{"compound": "Sr2TlInBr5Cl", "space_group": "P1", "method": "r2SCAN meta-GGA", "electron effective mass [m_e]": 1.06}
{"compound": "Zr3Pt3GeSi2", "space_group": "Imm2", "method": "r2SCAN meta-GGA", "remark": "doubtful", "electron effective mass [m_e]": 1.13}